Simulation summary

r²SCAN+rVV10 predicts that an adsorbed Mo monomer at a type-B step (triangular microfacet) on Pt(111) (remark: this method missed its lab check on barriers; the adatom is metastable, as it's lower once it enters or rearranges the surface; the slab's magnetism may be an artefact) has a hopping barrier on the upper terrace of 0.360 eV, a hopping barrier along the step's foot of 0.642 eV, a barrier for descending the step by a hop, from its upper edge of 0.645 eV, a Ehrlich-Schwoebel barrier by a hop (descent saddle less terrace saddle) of 0.369 eV, a barrier for descending the step by exchange, from its upper edge of 0.172 eV and a Ehrlich-Schwoebel barrier by exchange (descent saddle less terrace saddle) of -0.105 eV. RPBE gives a single Mo adatom at a square-microfacet (A-type) step on the Ru(0001) surface (remark: the same calculation in r2SCAN+rVV10 missed its lab check on barriers) a hopping barrier on the upper terrace of 0.548 eV, a barrier for descending the step by a hop, from its upper edge of 0.986 eV, a Ehrlich-Schwoebel barrier by a hop (descent saddle less terrace saddle) of 0.696 eV, a barrier for descending the step by exchange, from its upper edge of 0.380 eV and a Ehrlich-Schwoebel barrier by exchange (descent saddle less terrace saddle) of 0.091 eV. r²SCAN+rVV10 gives a single Mo adatom at a square-microfacet (A-type) step on the Ir(111) surface (remark: this method missed its lab check on barriers) a hopping barrier on the upper terrace of 0.587 eV, a hopping barrier along the step's foot of 1.258 eV, a barrier for descending the step by a hop, from its upper edge of 0.889 eV, a Ehrlich-Schwoebel barrier by a hop (descent saddle less terrace saddle) of 0.195 eV, a barrier for descending the step by exchange, from its upper edge of 0.594 eV and a Ehrlich-Schwoebel barrier by exchange (descent saddle less terrace saddle) of -0.101 eV. RPBE predicts that a single Cu adatom at a close-packed step on Cu(100) with Ni in every other edge site (remark: the same calculation in r2SCAN+rVV10 missed its lab check on barriers; the added element's arrangement is assumed) has a hopping barrier on the upper terrace of 0.511 eV, a hopping barrier along the step's foot of 0.326 eV, a barrier for descending the step by a hop, from its upper edge of 0.615 eV, a Ehrlich-Schwoebel barrier by a hop (descent saddle less terrace saddle) of 0.007 eV, a barrier for descending the step by exchange, from its upper edge of 0.601 eV and a Ehrlich-Schwoebel barrier by exchange (descent saddle less terrace saddle) of -0.008 eV. PBEsol gives a single Mo adatom at a close-packed step on Mo(110) with Zn in every other edge site (remark: the same calculation in r2SCAN+rVV10 missed its lab check on barriers; the adatom is metastable, as it's lower once it enters or rearranges the surface; the added element's arrangement is assumed) a hopping barrier on the upper terrace of 0.621 eV, a hopping barrier along the step's foot of 0.750 eV, a barrier for descending the step by a hop, from its upper edge of 2.325 eV, a Ehrlich-Schwoebel barrier by a hop (descent saddle less terrace saddle) of 2.174 eV, a barrier for descending the step by exchange, from its upper edge of 0.522 eV and a Ehrlich-Schwoebel barrier by exchange (descent saddle less terrace saddle) of 0.372 eV. RPBE gives a single Rh adatom at a B-type step on Rh(111) with Co in every other edge site (remark: the same calculation in r2SCAN+rVV10 missed its lab check on barriers; the added element's arrangement is assumed) a hopping barrier on the upper terrace of 0.174 eV, a hopping barrier along the step's foot of 0.549 eV, a barrier for descending the step by a hop, from its upper edge of 0.470 eV, a Ehrlich-Schwoebel barrier by a hop (descent saddle less terrace saddle) of 0.164 eV, a barrier for descending the step by exchange, from its upper edge of 0.165 eV and a Ehrlich-Schwoebel barrier by exchange (descent saddle less terrace saddle) of -0.141 eV.